Simulation summary

Formula; Space group; System; Functional; Result; experimental value
Sn2In3Ni4Sb; P3m1, #156; -; CHGNet 0.3.0 (machine-learned potential); cell volume per atom 19.0 Å^3/atom; -
wurtzite zinc(II) oxide; -; +2.25% shear strain between [11-20] and [1-100]; DFT-LDA; computed minimum vertical band gap 0.760 eV; unstrained ZnO (P63mc): band gap = 3.2 eV (300 K)
Zn2BaAs2; P-3m1, #164; -; DFT (PBEsol); "elastic stiffness coefficient c33 114.7 GPa; elastic stiffness coefficient c44 20.11 GPa; Poisson's ratio from the Hill-averaged bulk and shear moduli 0.282; polycrystalline longitudinal sound velocity 4.067 km s⁻¹; speed of sound (shear waves, polycrystal) 2.240 km s⁻¹; Debye characteristic temperature from elastic data 259.9 K"; -
W3Ti2Ta3; Immm, #71; +0.8% uniaxial strain along [001]; r2SCAN meta-GGA; computed VBM–CBM gap 0.00 eV; -
CdHgSeTe; Pmn2_1, #31; on the lattice of HgZnSeTe; r2SCAN meta-GGA; computed minimum vertical band gap 0.354 eV; -
cubic yttrium(III) oxide; Ia-3, #206; -; r2SCAN meta-GGA; computed minimum vertical band gap 4.697 eV; band gap = 5.6 eV (approximate)
NiAs-type magnesium telluride; -; -1% uniaxial strain along [1-100]; HSE06 hybrid DFT; electron effective mass m* 0.27 m0; -
Au2Ge3; P6_3/mmc, #194; -; DFT (PBEsol); computed VBM–CBM gap 0.00 eV; -